With r2SCAN meta-GGA, we obtain for La$_2$CoCu$_2$ (space group C2/m) a magnetization M of 0.0 μ_B/atom.

Calculations on BaCeAlS4 (space group P21/m) with r²SCAN+rVV10 yield a magnetization M of 0.0 μ_B/atom.

Calculations on Sc$_3$Ga (space group P6$_3$/mmc) with r2SCAN meta-GGA yield a magnetization M of 0.5 μ_B/atom.

With r2SCAN meta-GGA, we obtain for La5MgIr3O16 (space group P-1) a magnetization M of 0.0 μ_B/atom.